First-principles data

Calculations on Ba3Sr3Ta2N6 (Pm) with LAK (remark: doubtful: it includes the strain energy of another functional's geometry) yield an energy of mixing from Sr3TaN3 and Ba3TaN3 in the Cmcm structure of 17.59 meV/atom.
Calculations on Ba5SrTa2N6 (Amm2) with SCAN0 (remark: doubtful: it includes the strain energy of another functional's geometry) yield an energy of mixing from Sr3TaN3 and Ba3TaN3 in the Cmcm structure of 14.58 meV/atom.